{"formula": "tetragonal TiAl", "sg": "P4/mmm", "case": "freestanding 2.31-nm-thick (111)-oriented thin film, indices of the four-atom cell, 10 atomic layers", "xc": "RPBE on rescaled r2SCAN geometries", "remark": "not checked against measurements", "E − E_bulk per atom at 0 K [eV/atom]": 0.137, "excess energy per unit nominal surface area at 0 K [J/m2]": 1.54}
{"formula": "HfSi2", "sg": "Cmcm", "case": "free-standing 0.83 nm thick (110) film, 14 atomic layers, both faces Si-terminated and cut 0.38 Å above the next Si layer", "xc": "DFT (r2SCAN)", "remark": "not checked against measurements", "per-atom excess energy E_exc vs. bulk (0 K, extra atoms vs. diamond Si) [eV/atom]": 0.423, "surface energy per nominal area at 0 K (excess atoms referenced to diamond-cubic Si) [J/m2]": 1.74}
{"formula": "cubic Ni", "sg": "Fm3̄m", "case": "freestanding NW (wire axis ∥ [111], D = 0.56 nm), 14 atoms per repeat", "xc": "RPBE on rescaled PBEsol geometries", "remark": "not checked against measurements", "E − E_bulk per atom at 0 K [eV/atom]": 1.063, "excess energy per unit nominal surface area at 0 K [J/m2]": 2.16}
{"formula": "tetragonal Al₃Ti", "sg": "I4/mmm", "case": "freestanding 3.21-nm-thick (001)-oriented thin film, D022 structure, 15 atomic layers, both faces Al-terminated", "xc": "PBEsol on rescaled r2SCAN geometries", "remark": "not checked against measurements", "excess energy with respect to bulk at 0 K with metallic aluminum as the reference for surplus atoms [eV/atom]": 0.083, "excess energy normalised by nominal surface area (T = 0 K, extra atoms referred to aluminum metal) [J/m2]": 1.36}
{"formula": "Ru2Al3", "sg": "I4/mmm", "case": "free-standing 1.43 nm thick (001) film, 10 atomic layers, both faces Al-terminated and cut 1.26 Å above the next Ru layer", "xc": "DFT (r2SCAN)", "remark": "not checked against measurements", "E − E_bulk per atom at 0 K [eV/atom]": 0.162, "excess energy per unit nominal surface area at 0 K [J/m2]": 1.37}
{"formula": "tetragonal Pt₂Si", "sg": "I4/mmm", "case": "freestanding NW (wire axis ∥ [110], D = 0.65 nm), 12 atoms per repeat, as Pt8Si4", "xc": "RPBE on rescaled r2SCAN geometries", "remark": "not checked against measurements; partly reconstructed from the ideal cut", "E − E_bulk per atom at 0 K [eV/atom]": 0.816, "excess energy per unit nominal surface area at 0 K [J/m2]": 1.34}
{"formula": "cubic ScAl", "sg": "Pm3̄m", "case": "freestanding NW (wire axis ∥ [111], D = 1.26 nm), 38 atoms per repeat, as Al19Sc19", "xc": "DFT (r2SCAN)", "remark": "not checked against measurements; partly reconstructed from the ideal cut; magnetic here, unlike the bulk, perhaps spuriously", "E − E_bulk per atom at 0 K [eV/atom]": 0.525, "excess energy per unit nominal surface area at 0 K [J/m2]": 1.38}
{"formula": "RuSi", "sg": "Pm-3m", "case": "free-standing 1.44 nm thick (110) film, 7 atomic layers", "xc": "PBEsol on rescaled r2SCAN geometries", "remark": "not checked against measurements", "E − E_bulk per atom at 0 K [eV/atom]": 0.204, "excess energy per unit nominal surface area at 0 K [J/m2]": 1.91}
{"formula": "Al3Zr", "sg": "I4/mmm", "case": "free-standing 0.71 nm thick (110) film, D023 structure, 5 atomic layers, both faces Al-terminated", "xc": "DFT (r2SCAN)", "remark": "not checked against measurements", "excess energy with respect to bulk at 0 K with metallic aluminum as the reference for surplus atoms [eV/atom]": 0.412, "excess energy normalised by nominal surface area (T = 0 K, extra atoms referred to aluminum metal) [J/m2]": 1.36}
{"formula": "Ta", "sg": "Im-3m", "case": "free-standing 1.54 nm diameter [110] nanowire, 48 atoms per repeat", "xc": "DFT (r2SCAN)", "remark": "not checked against measurements; magnetic here, unlike the bulk, perhaps spuriously", "E − E_bulk per atom at 0 K [eV/atom]": 0.839, "excess energy per unit nominal surface area at 0 K [J/m2]": 2.85}
{"formula": "tetragonal NbP", "sg": "I4₁md", "case": "freestanding NW (wire axis ∥ [100], D = 1.71 nm), 48 atoms per repeat, as Nb24P24", "xc": "RPBE on rescaled r2SCAN geometries", "remark": "not checked against measurements", "E − E_bulk per atom at 0 K [eV/atom]": 0.465, "excess energy per unit nominal surface area at 0 K [J/m2]": 1.97}
{"formula": "cubic PtAl₂", "sg": "Fm3̄m", "case": "freestanding NW (wire axis ∥ [110], D = 0.76 nm), 11 atoms per repeat, as Al7Pt4", "xc": "PBEsol on rescaled r2SCAN geometries", "remark": "not checked against measurements; run without spin, though it may be magnetic", "excess energy with respect to bulk at 0 K with metallic platinum as the reference for surplus atoms [eV/atom]": 0.818, "excess energy normalised by nominal surface area (T = 0 K, extra atoms referred to platinum metal) [J/m2]": 1.45}